crystal	space group	case	method	remark	result
ZrHfO$_4$	Pc	N-La pair ($\mathrm{N_{O}}$–$\mathrm{La_{Zr}}$), polar orthorhombic polymorph, (001) planes occupied alternately by hafnium and zirconium, defect of net charge +2 at the oxygen position 2.04 to 2.13 Å from 2 Hf and 2.17 Å from 1 Zr	r2SCAN	such values missed their lab check, which had only other elements; the frozen core may make Hf's shifts 10 to 20% too large	initial-state Hf 4f binding-energy shift from the perfect crystal (one atom 2.5 Å from the defect's centre, the lower in value of 2 sorts there) -0.05 eV; initial-state Hf 4f binding-energy shift from the perfect crystal (one atom 2.5 Å from the defect's centre, the higher in value of 2 sorts there) 0.25 eV
m-HfO$_2$	-	Zr-N pair ($\mathrm{Zr_{Hf}}$–$\mathrm{N_{O}}$), charge state -1, at the O site coordinated by 4 Hf at 2.14–2.25 Å	r2SCAN	such values missed their lab check, which had only other elements; the frozen core may make Hf's shifts 10 to 20% too large	initial-state Hf 4f binding-energy shift from the perfect crystal (one atom 2.6 Å from the defect's centre, the lower in value of 2 sorts there) -0.53 eV; initial-state Hf 4f binding-energy shift from the perfect crystal (one atom 2.6 Å from the defect's centre, the higher in value of 2 sorts there) -0.43 eV; initial-state Hf 4f binding-energy shift from the perfect crystal (one atom 2.7 Å from the defect's centre) -0.53 eV; initial-state Hf 4f binding-energy shift from the perfect crystal (one atom 4.1 Å from the defect's centre) -0.28 eV